First-principles data

Task: estimate the HSE06 with spin–orbit coupling result for electrons in Cs2AgNbS4 (Fddd).
Answer: Seebeck coefficient at 600 K (doping 1e+18 per cm³) -747 μV/K, Seebeck coefficient at 600 K (doping 1e+19 per cm³) -549 μV/K, Seebeck coefficient at 600 K (doping 1e+20 per cm³) -351 μV/K and Seebeck coefficient at 600 K (doping 1e+21 per cm³) -157 μV/K

Q: What does HSE06 with spin–orbit coupling give for positive charge carriers (holes) in IrSi3P3 (P21)?
A: The Seebeck coefficient at 600 K (doping 1e+18 per cm³) is 680 μV/K, the Seebeck coefficient at 600 K (doping 1e+19 per cm³) is 482 μV/K, the Seebeck coefficient at 600 K (doping 1e+20 per cm³) is 286 μV/K and the Seebeck coefficient at 600 K (doping 1e+21 per cm³) is 107 μV/K.

Q: What does r2SCAN with spin–orbit coupling give for electron carriers in SnP4 (P21/c) (remark: The undoped crystal's own electrons and holes change the coefficient by 10 μV/K or more up to 10²¹ per cm³ at 300 K, up to 10²¹ at 600 K and up to 10²¹ at 900 K, and the second set's often at heavier doping and lower temperature too. Those values hang on the overlap, and on giving electrons and holes the same relaxation time. r2SCAN can close a real gap. HSE06 gives these bands no gap)?
A: The Seebeck coefficient at 600 K (doping 1e+18 per cm³) is -20 μV/K, the Seebeck coefficient at 600 K (doping 1e+19 per cm³) is -21 μV/K, the Seebeck coefficient at 600 K (doping 1e+20 per cm³) is -29 μV/K and the Seebeck coefficient at 600 K (doping 1e+21 per cm³) is -63 μV/K.

Task: estimate the r2SCAN with spin–orbit coupling result for electron carriers in yttrium carbodiimide (R-3c).
Answer: Seebeck coefficient at 600 K (doping 1e+18 per cm³) -759 μV/K, Seebeck coefficient at 600 K (doping 1e+19 per cm³) -560 μV/K, Seebeck coefficient at 600 K (doping 1e+20 per cm³) -363 μV/K and Seebeck coefficient at 600 K (doping 1e+21 per cm³) -170 μV/K

Q: What does HSE06 with spin–orbit coupling give for electron carriers in TlCuHfSe3 (Cmcm)?
A: The Seebeck coefficient at 600 K (doping 1e+18 per cm³) is -702 μV/K, the Seebeck coefficient at 600 K (doping 1e+19 per cm³) is -504 μV/K, the Seebeck coefficient at 600 K (doping 1e+20 per cm³) is -307 μV/K and the Seebeck coefficient at 600 K (doping 1e+21 per cm³) is -115 μV/K.

Q: What does r2SCAN with spin–orbit coupling give for positive charge carriers (holes) in Tl2Hg2PdCl8 (C2/m) (remark: The holes are so heavy that they may hop rather than move in bands, which the calculation assumes)?
A: The Seebeck coefficient at 600 K (doping 1e+18 per cm³) is 782 μV/K, the Seebeck coefficient at 600 K (doping 1e+19 per cm³) is 583 μV/K, the Seebeck coefficient at 600 K (doping 1e+20 per cm³) is 385 μV/K and the Seebeck coefficient at 600 K (doping 1e+21 per cm³) is 190 μV/K.

Task: estimate the r2SCAN with spin–orbit coupling result for electron carriers in HgCdTe2 (P3m1) (remark: The undoped crystal's own electrons and holes change the coefficient by 10 μV/K or more up to 10¹⁸ per cm³ at 600 K and up to 10¹⁹ at 900 K, and the second set's often at heavier doping and lower temperature too. Those values hang on the gap, and on giving electrons and holes the same relaxation time. r2SCAN usually makes a gap too narrow. HSE06 gives these bands a gap of 0.34 eV).
Answer: Seebeck coefficient at 600 K (doping 1e+18 per cm³) -97 μV/K and Seebeck coefficient at 600 K (doping 1e+19 per cm³) -79 μV/K

Q: What does HSE06 with spin–orbit coupling give for electron carriers in Sr3Ga2P4 (C2/c)?
A: The Seebeck coefficient at 600 K (doping 1e+18 per cm³) is -631 μV/K, the Seebeck coefficient at 600 K (doping 1e+19 per cm³) is -435 μV/K, the Seebeck coefficient at 600 K (doping 1e+20 per cm³) is -256 μV/K and the Seebeck coefficient at 600 K (doping 1e+21 per cm³) is -117 μV/K.

Task: estimate the HSE06 with spin–orbit coupling result for positive charge carriers (holes) in Zr3O3N2 (Cm).
Answer: Seebeck coefficient at 600 K (doping 1e+18 per cm³) 734 μV/K, Seebeck coefficient at 600 K (doping 1e+19 per cm³) 536 μV/K, Seebeck coefficient at 600 K (doping 1e+20 per cm³) 337 μV/K and Seebeck coefficient at 600 K (doping 1e+21 per cm³) 136 μV/K

Q: What does r2SCAN with spin–orbit coupling give for positive charge carriers (holes) in CuSi2P3 (Imm2) (remark: The undoped crystal's own electrons and holes change the coefficient by 10 μV/K or more up to 10²⁰ per cm³ at 300 K, up to 10²⁰ at 600 K and up to 10²⁰ at 900 K, and the second set's often at heavier doping and lower temperature too. Those values, of which some even have their sign reversed, hang on the overlap, and on giving electrons and holes the same relaxation time. r2SCAN can close a real gap. HSE06 gives these bands a gap of 0.27 eV)?
A: The Seebeck coefficient at 600 K (doping 1e+18 per cm³) is -24 μV/K, the Seebeck coefficient at 600 K (doping 1e+19 per cm³) is -19 μV/K, the Seebeck coefficient at 600 K (doping 1e+20 per cm³) is 29 μV/K and the Seebeck coefficient at 600 K (doping 1e+21 per cm³) is 41 μV/K.

Q: What does HSE06 with spin–orbit coupling give for electrons in CsNa3Li12Ge4O16 (I4/m)?
A: The Seebeck coefficient at 600 K (doping 1e+18 per cm³) is -492 μV/K, the Seebeck coefficient at 600 K (doping 1e+19 per cm³) is -297 μV/K and the Seebeck coefficient at 600 K (doping 1e+20 per cm³) is -123 μV/K.

Task: estimate the r2SCAN with spin–orbit coupling result for electron carriers in TiCoRuAl (F-43m) (remark: The undoped crystal's own electrons and holes change the coefficient by 10 μV/K or more up to 10¹⁹ per cm³ at 300 K, up to 10²⁰ at 600 K and up to 10²¹ at 900 K, and the second set's often at heavier doping and lower temperature too. Those values, of which some even have their sign reversed, hang on the gap, and on giving electrons and holes the same relaxation time. HSE06 gives these bands a gap of 0.80 eV).
Answer: Seebeck coefficient at 600 K (doping 1e+18 per cm³) -1 μV/K, Seebeck coefficient at 600 K (doping 1e+19 per cm³) -31 μV/K, Seebeck coefficient at 600 K (doping 1e+20 per cm³) -209 μV/K and Seebeck coefficient at 600 K (doping 1e+21 per cm³) -132 μV/K

Task: estimate the HSE06 with spin–orbit coupling result for electrons in TiCoP (Pnma).
Answer: Seebeck coefficient at 600 K (doping 1e+18 per cm³) -15 μV/K, Seebeck coefficient at 600 K (doping 1e+19 per cm³) -16 μV/K, Seebeck coefficient at 600 K (doping 1e+20 per cm³) -22 μV/K and Seebeck coefficient at 600 K (doping 1e+21 per cm³) -46 μV/K

Q: What does HSE06 with spin–orbit coupling give for electrons in NaSnP (P63mc)?
A: The Seebeck coefficient at 600 K (doping 1e+18 per cm³) is -582 μV/K, the Seebeck coefficient at 600 K (doping 1e+19 per cm³) is -385 μV/K, the Seebeck coefficient at 600 K (doping 1e+20 per cm³) is -200 μV/K and the Seebeck coefficient at 600 K (doping 1e+21 per cm³) is -62 μV/K.

Q: What does HSE06 with spin–orbit coupling give for holes in CdBe4Te5 (I-4m2)?
A: The Seebeck coefficient at 600 K (doping 1e+18 per cm³) is 536 μV/K, the Seebeck coefficient at 600 K (doping 1e+19 per cm³) is 343 μV/K, the Seebeck coefficient at 600 K (doping 1e+20 per cm³) is 178 μV/K and the Seebeck coefficient at 600 K (doping 1e+21 per cm³) is 62 μV/K.

Q: What does r2SCAN with spin–orbit coupling give for electron carriers in Sr(BrO3)2·H2O (C2/c)?
A: The Seebeck coefficient at 600 K (doping 1e+18 per cm³) is -710 μV/K, the Seebeck coefficient at 600 K (doping 1e+19 per cm³) is -512 μV/K, the Seebeck coefficient at 600 K (doping 1e+20 per cm³) is -314 μV/K and the Seebeck coefficient at 600 K (doping 1e+21 per cm³) is -125 μV/K.

Q: What does r2SCAN with spin–orbit coupling give for electron carriers in pyrite-type iron diselenide (remark: The undoped crystal's own electrons and holes change the coefficient by 10 μV/K or more up to 10¹⁹ per cm³ at 600 K and up to 10¹⁹ at 900 K, and the second set's often at heavier doping and lower temperature too. Those values hang on the gap, and on giving electrons and holes the same relaxation time. r2SCAN usually makes a gap too narrow. HSE06 gives these bands a gap of 1.55 eV)?
A: The Seebeck coefficient at 600 K (doping 1e+18 per cm³) is -297 μV/K, the Seebeck coefficient at 600 K (doping 1e+19 per cm³) is -242 μV/K and the Seebeck coefficient at 600 K (doping 1e+20 per cm³) is -98 μV/K.

Task: estimate the r2SCAN with spin–orbit coupling result for positive charge carriers (holes) in monoclinic LiErO2.
Answer: Seebeck coefficient at 600 K (doping 1e+18 per cm³) 808 μV/K, Seebeck coefficient at 600 K (doping 1e+19 per cm³) 610 μV/K, Seebeck coefficient at 600 K (doping 1e+20 per cm³) 411 μV/K and Seebeck coefficient at 600 K (doping 1e+21 per cm³) 212 μV/K

Task: estimate the r2SCAN with spin–orbit coupling result for electron carriers in stillwellite-type BaBAsO5.
Answer: Seebeck coefficient at 600 K (doping 1e+18 per cm³) -505 μV/K, Seebeck coefficient at 600 K (doping 1e+19 per cm³) -309 μV/K and Seebeck coefficient at 600 K (doping 1e+20 per cm³) -133 μV/K

Task: estimate the HSE06 with spin–orbit coupling result for electrons in C2H10Ce2F10N2 (C2/c) (remark: The electrons are so heavy that they may hop rather than move in bands, which the calculation assumes).
Answer: Seebeck coefficient at 600 K (doping 1e+18 per cm³) -878 μV/K, Seebeck coefficient at 600 K (doping 1e+19 per cm³) -680 μV/K, Seebeck coefficient at 600 K (doping 1e+20 per cm³) -481 μV/K and Seebeck coefficient at 600 K (doping 1e+21 per cm³) -282 μV/K

Task: estimate the r2SCAN with spin–orbit coupling result for holes in CdO (Pm-3m) (remark: The undoped crystal's own electrons and holes change the coefficient by 10 μV/K or more up to 10²¹ per cm³ at 300 K, up to 10²¹ at 600 K and up to 10²¹ at 900 K, and the second set's often at heavier doping and lower temperature too. Those values hang on the overlap, and on giving electrons and holes the same relaxation time. r2SCAN can close a real gap. HSE06 gives these bands no gap).
Answer: Seebeck coefficient at 600 K (doping 1e+18 per cm³) 11 μV/K, Seebeck coefficient at 600 K (doping 1e+19 per cm³) 12 μV/K, Seebeck coefficient at 600 K (doping 1e+20 per cm³) 23 μV/K and Seebeck coefficient at 600 K (doping 1e+21 per cm³) 81 μV/K

Task: estimate the HSE06 with spin–orbit coupling result for electron carriers in cadmium hexafluorozirconate (Fm-3m).
Answer: Seebeck coefficient at 600 K (doping 1e+18 per cm³) -534 μV/K, Seebeck coefficient at 600 K (doping 1e+19 per cm³) -337 μV/K, Seebeck coefficient at 600 K (doping 1e+20 per cm³) -156 μV/K and Seebeck coefficient at 600 K (doping 1e+21 per cm³) -51 μV/K

Task: estimate the r2SCAN with spin–orbit coupling result for positive charge carriers (holes) in AgZn2InTe4 (I-42m) (remark: The undoped crystal's own electrons and holes change the coefficient by 10 μV/K or more up to 10¹⁸ per cm³ at 900 K, and the second set's often at heavier doping and lower temperature too. Those values hang on the gap, and on giving electrons and holes the same relaxation time. r2SCAN usually makes a gap too narrow. HSE06 gives these bands a gap of 1.28 eV).
Answer: Seebeck coefficient at 600 K (doping 1e+18 per cm³) 551 μV/K, Seebeck coefficient at 600 K (doping 1e+19 per cm³) 357 μV/K, Seebeck coefficient at 600 K (doping 1e+20 per cm³) 180 μV/K and Seebeck coefficient at 600 K (doping 1e+21 per cm³) 64 μV/K

Q: What does HSE06 with spin–orbit coupling give for electrons in ZrOF2 (Pca21)?
A: The Seebeck coefficient at 600 K (doping 1e+18 per cm³) is -820 μV/K, the Seebeck coefficient at 600 K (doping 1e+19 per cm³) is -621 μV/K, the Seebeck coefficient at 600 K (doping 1e+20 per cm³) is -423 μV/K and the Seebeck coefficient at 600 K (doping 1e+21 per cm³) is -225 μV/K.